DFT-PBEsol gives tetragonal CoIr2Ru in I4/mmm a C13 of 217.4 GPa, a C33 of 531.6 GPa, a C44 of 254.3 GPa, a Poisson's ratio (Hill) of 0.236, a polycrystalline longitudinal sound velocity of 5.939 km/s and a transverse wave speed cT in a polycrystalline solid of 3.490 km/s.